amorphous InGaZnO4 with a low mass density of 5.24 g cm⁻³, Ga atom (bonded to 4 O; 3.92 Å from the defect) at an O vacancy (charge 0; the missing O was bonded to 1 In, 1 Ga and 1 Zn; nearest metals Zn at 1.6 Å, Ga at 1.8 Å, In at 2.5 Å, Zn at 2.6 Å and In at 3.1 Å) by r2SCAN (remark: such values missed their lab check; a learned potential made the glass) → ⁷¹Ga NMR quadrupolar coupling parameter C_Q -11.2 MHz, ηQ 0.76
amorphous Al2O3 with 7.2 OH per nm², reaction AsH3 → AsH2* + H*, 1.11 nm² cell by HSE06-D3(BJ)//r2SCAN+rVV10 (remark: r2SCAN+rVV10 missed its lab check on barriers; one patch of a glass that a learned potential made; the slab has a lower form) → activation energy Ea referenced to the adsorbed state 2.07 eV, ETS − E(separated reactants) 1.59 eV
bare Mo(110), reaction MoCp2H2 → MoH(C5H5)2* + H* (MoCp2H2 = bis(cyclopentadienyl)dihydridomolybdenum) at a full inhibitor layer of bis(dimethylamino)dimethylsilane (bound by SiMe2(NMe2)2 → SiC6H17N2* + ½ H2; 2.0 per nm²), 1.54 nm² cell, gas at 10 Pa by transition-state theory on r2SCAN+rVV10 (remark: not checked against measurements; from a constrained structure, not a true saddle; other bonds change too; the inhibitors move aside, over an unknown barrier; the top may be a constrained point on the way into the layer; with estimated vibrations) → log10 of the net rate per site in s⁻¹ at 150 °C, ignoring competing reactions -11.2, log10 of the net rate per site in s⁻¹ at 250 °C, ignoring competing reactions -9.3, log10 of the net rate per site in s⁻¹ at 350 °C, ignoring competing reactions -7.9
an isolated pair of neutral Zn and W atoms, lowest electronic state found, relative to the separate atoms by scalar-relativistic CCSD(T) (remark: not checked against measurements; lacks spin-orbit coupling, which matters here) → pair interaction energy at an interatomic distance of 1 Å 160.4 eV, pair interaction energy at an interatomic distance of 1.1 Å 101.0 eV, pair interaction energy at an interatomic distance of 1.2 Å 64.49 eV, pair interaction energy at an interatomic distance of 1.3 Å 41.93 eV, pair interaction energy at an interatomic distance of 1.4 Å 27.74 eV, pair interaction energy at an interatomic distance of 1.5 Å 18.53 eV